Simulation summary

C2ScTa in #166; r²SCAN; density of states N(E) averaged over approximately E_F ± 0.2 eV 0.125 states/eV per atom
GePSbZn2 in #99; LDA (VWN); density of states N(E) averaged over approximately E_F ± 0.2 eV 0.336 states/eV per atom
molybdenum diphosphide in #12, (001) plane strained biaxially by +1.5%; GGA-PBE; density of states N(E) averaged over approximately E_F ± 0.2 eV 0.286 states/eV per atom; strain energy 6.827 meV atom⁻¹; average in-plane normal stress (+ tensile, − compressive) 4.732 GPa
TaN in P63/mmc, on the lattice of MoN; LDA; density of states N(E) averaged over approximately E_F ± 0.2 eV 0.274 states/eV per atom
Al2Co in #164; LDA; density of states N(E) averaged over approximately E_F ± 0.2 eV 0.582 states/eV per atom; electron spin polarization in an energy window around E_F -3.78 %; largest atomic spin magnetic moment 0.440 Bohr magnetons
CuVS2 in P-3m1; GGA-PBEsol (remark: not the ground state); density of states N(E) averaged over approximately E_F ± 0.2 eV 0.985 states/eV per atom; mean Fermi velocity ⟨v_F⟩ 1.339 10⁵ m/s; electron spin polarization in an energy window around E_F 87.21 %; largest atomic spin magnetic moment 1.669 Bohr magnetons
ZrSiS4 in Cmmm; r2SCAN+rVV10; density of states N(E) averaged over approximately E_F ± 0.2 eV 0.100 states/eV per atom
Al4AuCu in #97, +2% [001] uniaxial strain, lateral dimensions fixed; PW91; density of states N(E) averaged over approximately E_F ± 0.2 eV 0.350 states/eV per atom
Ag2Cd in I4/mmm, +1.5% biaxial strain in the (001) plane; r²SCAN; density of states N(E) averaged over approximately E_F ± 0.2 eV 0.274 states/eV per atom
CuO2Zn in #123; r²SCAN; density of states N(E) averaged over approximately E_F ± 0.2 eV 0.377 states/eV per atom; mean Fermi velocity ⟨v_F⟩ 4.550 10⁵ m/s
CuZr3 in #221, -1.5% [111] uniaxial strain, lateral dimensions fixed; revPBE; density of states N(E) averaged over approximately E_F ± 0.2 eV 1.270 states/eV per atom; mean Fermi velocity ⟨v_F⟩ 2.800 10⁵ m/s; strain energy 1.981 meV atom⁻¹; applied uniaxial stress (σ > 0 for tension) -2.022 GPa
FeMnPd6 in #225, (001) plane strained biaxially by -1.5%; GGA-PBEsol; density of states N(E) averaged over approximately E_F ± 0.2 eV 0.751 states/eV per atom; largest atomic spin magnetic moment 3.810 Bohr magnetons; strain energy 4.358 meV atom⁻¹; average in-plane normal stress (+ tensile, − compressive) -3.449 GPa
Al3Cu2Pt in #123, [001]–[100] shear strain: +3.38%; GGA-PBEsol; density of states N(E) averaged over approximately E_F ± 0.2 eV 0.264 states/eV per atom; strain energy 4.375 meV atom⁻¹; τ_shear 3.158 GPa
Pb2Si in #44, uniaxial strain ∥ [100]: +1.5%; r²SCAN; density of states N(E) averaged over approximately E_F ± 0.2 eV 0.173 states/eV per atom; strain energy 1.014 meV atom⁻¹; applied uniaxial stress (σ > 0 for tension) 0.687 GPa
Cu3Se2 in #113, (001) plane strained biaxially by +1%; LDA; density of states N(E) averaged over approximately E_F ± 0.2 eV 0.828 states/eV per atom
ordered Zr0.5Ti0.5Si2 in #22, uniaxial strain ∥ [001]: +2%; r²SCAN; density of states N(E) averaged over approximately E_F ± 0.2 eV 0.335 states/eV per atom